Simulation summary

r²SCAN run on orthorhombic IrPd3Ge2 in Ibam finished: mean Bader charge (Ir) = -0.59 e, mean Bader charge (Pd) = -0.15 e, mean Bader charge (Ge) = 0.53 e
r²SCAN run on hexagonal SrPd3Ag2 in P6/mmm finished: mean Bader charge (Sr) = 1.46 e, mean Bader charge (Pd) = -0.40 e, mean Bader charge (Ag) = -0.14 e
r2SCAN+U run on orthorhombic NaCo2InF8 in Cmmm finished: mean Bader charge (Na) = 0.90 e, mean Bader charge (Co) = 1.56 e, mean Bader charge (In) = 2.21 e, mean Bader charge (F) = -0.78 e
r²SCAN run on tetragonal K4AuO4 in I4/m finished: mean Bader charge (K) = 0.82 e, mean Bader charge (Au) = 1.09 e, mean Bader charge (O) = -1.09 e
r2SCAN+U run on LuYCr2O8 in F222 finished: mean Bader charge (Lu) = 2.29 e, mean Bader charge (Y) = 2.30 e, mean Bader charge (Cr) = 2.11 e, mean Bader charge (O) = -1.10 e
r2SCAN+rVV10 run on monoclinic Ba6Bi2AsS in P2_1/c finished: mean Bader charge (Ba) = 1.22 e, mean Bader charge (Bi) = -1.94 e, mean Bader charge (As) = -1.91 e, mean Bader charge (S) = -1.53 e
r²SCAN run on tetragonal Zr3Pt5 in P4/mmm finished: mean Bader charge (Zr) = 1.86 e, mean Bader charge (Pt) = -1.12 e
r²SCAN run on cubic SnSbF6 in Fm-3m finished: mean Bader charge (Sn) = 2.26 e, mean Bader charge (Sb) = 2.35 e, mean Bader charge (F) = -0.77 e
r2SCAN+U run on SrCo(PO4)2 in R-3 finished: mean Bader charge (Sr) = 1.73 e, mean Bader charge (Co) = 1.82 e, mean Bader charge (P) = 3.86 e, mean Bader charge (O) = -1.41 e
r²SCAN run on monoclinic RhGe in P2_1/c finished: mean Bader charge (Rh) = -0.43 e, mean Bader charge (Ge) = 0.43 e
r²SCAN run on orthorhombic Ni14PtAu in Amm2 finished: mean Bader charge (Ni) = 0.07 e, mean Bader charge (Pt) = -0.58 e, mean Bader charge (Au) = -0.46 e
r²SCAN run on triclinic La3ZnGe in P-1 finished: mean Bader charge (La) = 0.99 e, mean Bader charge (Zn) = -1.14 e, mean Bader charge (Ge) = -1.83 e
r2SCAN+rVV10 run on monoclinic SnSbAs2 in Cm finished: mean Bader charge (Sn) = 0.67 e, mean Bader charge (Sb) = 0.50 e, mean Bader charge (As) = -0.59 e
r²SCAN run on tetragonal Ag4Zn3Al in I4/mmm finished: mean Bader charge (Ag) = -0.45 e, mean Bader charge (Zn) = 0.24 e, mean Bader charge (Al) = 1.09 e
r²SCAN run on cubic Zr6Rh7Al16 in Fm-3m finished: mean Bader charge (Zr) = 1.22 e, mean Bader charge (Rh) = -4.12 e, mean Bader charge (Al) = 1.35 e
r²SCAN run on orthorhombic Rh5Sb in Cmmm finished: mean Bader charge (Rh) = -0.14 e, mean Bader charge (Sb) = 0.72 e